- La<sub>2</sub>HfO<sub>5</sub> in Cmcm: r2SCAN clamped-ion dielectric permittivity ε(∞) 3.79, ε<sub>ionic</sub> 11.5, refr. index 1.95, birefringence 0.042, below-gap reflectance 0.103, electronic polarizability 16.2 Å³ per formula unit
- Ca<sub>3</sub>ZnCoO<sub>6</sub> in C2/c: r2SCAN+U and HSE06 clamped-ion dielectric permittivity ε(∞) 4.48, ε<sub>ionic</sub> 9.97, refr. index 2.12, birefringence 0.140, below-gap reflectance 0.128, electronic polarizability 16.0 Å³ per formula unit
- BaSrHfSnO<sub>6</sub> in F-43m: r2SCAN (remark: has imaginary modes) clamped-ion dielectric permittivity ε(∞) 4.05, refr. index 2.01, birefringence 0.000, below-gap reflectance 0.113, electronic polarizability 16.8 Å³ per formula unit, highest longitudinal-optic (LO) polar mode frequency 737 1/cm
- BaEr<sub>2</sub>NiO<sub>5</sub> in Immm: r2SCAN+U and HSE06 clamped-ion dielectric permittivity ε(∞) 4.12, ε<sub>ionic</sub> 16.3, refr. index 2.03, birefringence 0.031, below-gap reflectance 0.115, electronic polarizability 14.6 Å³ per formula unit
- Cu<sub>2</sub>WO<sub>4</sub> in P-1: HSE06 clamped-ion dielectric permittivity ε(∞) 5.12, refr. index 2.26, birefringence 0.124, below-gap reflectance 0.150, electronic polarizability 12.1 Å³ per formula unit
- HfAuIn in F-43m: r2SCAN clamped-ion dielectric permittivity ε(∞) 18.8, ε<sub>ionic</sub> 3.05, refr. index 4.34, birefringence 0.000, below-gap reflectance 0.391, electronic polarizability 13.6 Å³ per formula unit
- LiScSi<sub>2</sub>O<sub>6</sub> pyroxene in C2/c: HSE06 clamped-ion dielectric permittivity ε(∞) 2.87, refr. index 1.69, birefringence 0.011, below-gap reflectance 0.066, electronic polarizability 10.1 Å³ per formula unit [measured: refractive index = 1.702 (spodumene type, at 589 nm, least principal value)]
- CuIrF<sub>6</sub> in P-1: HSE06 clamped-ion dielectric permittivity ε(∞) 2.92, refr. index 1.71, birefringence 0.062, below-gap reflectance 0.068, electronic polarizability 9.05 Å³ per formula unit